Calculated properties

DFT (PBEsol) run on monoclinic B8P2As2BiSb3 (space group Pm, no. 6) finished: E_form = 0.26 eV atom⁻¹
rVV10 run on monoclinic tungsten dioxydichloride (WO2Cl2) (space group Cc, no. 9), two-dimensional (2D) nanosheet, layer count 1 finished: E_form = -1.76 eV atom⁻¹
DFT-LDA run on orthorhombic Cu2CdGeSe2S2 (space group Fmm2, no. 42) finished: E_form = -0.40 eV atom⁻¹
r2SCAN meta-GGA run on hexagonal Ca2Cu3Zn (space group P63/mmc, no. 194) finished: E_form = -0.13 eV atom⁻¹
HSE06 hybrid DFT run on tetragonal Sc2Cu2Sn (space group P4/mbm, no. 127) (remark: doubtful: it includes the strain energy of another functional's geometry) finished: E_form = -0.48 eV atom⁻¹
SevenNet-0 (machine-learned potential) run on monoclinic ordered Hf0.25Ti0.75Br2.5I0.5 (space group Cm, no. 8) (remark: doubtful: it includes the strain energy of another functional's geometry) finished: E_form = -1.35 eV atom⁻¹
DFT (PBEsol) run on tetragonal Rh2Pt3 (space group I4/mmm, no. 139) finished: E_form = -0.01 eV atom⁻¹
HSE06 hybrid DFT run on rhombohedral RhPtCu2 (space group R3m, no. 160) (remark: doubtful: it includes the strain energy of another functional's geometry) finished: E_form = -0.07 eV atom⁻¹